Calculated properties

* TaPt₂ (Cmcm, no. 63), (001) surface, t_film = 7.1 Å: GGA-PBEsol surface energy 2.04 J/m²
* ordered HfSe₁.₅Te₀.₅ (P3m1, no. 156), neutral Te antisite on the Se site (site 6 of 6), vs. pure elements, 36 atoms/cell: r2SCAN+D3(BJ) formation energy 0.93 eV
* Sc3Cu (Immm), (010) surface, 7.1 Å film: r²SCAN surface energy 1.20 J/m²
* Y₂IrNi₃ (R3̄m, no. 166), neutral Ni antisite on the Y site, vs. pure elements, 24 atoms/cell: HSE (remark: doubtful: it includes the strain energy of another functional's geometry) formation energy 1.51 eV
* Sr₂Ir₂GaSi (P4mm, no. 99), neutral Ir monovacancy, 24-atom supercell: HSE density of states within about 0.4 eV of the Fermi level 0.416 states/eV per atom
* Sr₂AlTe₄ (P2₁/m, no. 11): TM (remark: doubtful: it includes the strain energy of another functional's geometry) formation energy -1.15 eV per atom
* ordered CsCl₀.₇₅Br₀.₂₅ (I4/mmm, no. 139), (100) surface, t_film = 3.5 Å: PBEsol+D3 (remark: doubtful: it includes the strain energy of another functional's geometry) surface energy 0.21 J/m²
* Ca₆O₅F (C2/m, no. 12), S incorporated on the O sublattice (site 3 of 3), 1/15 substitution: BEEF-vdW density of states within about 0.4 eV of the Fermi level 0.210 states/eV per atom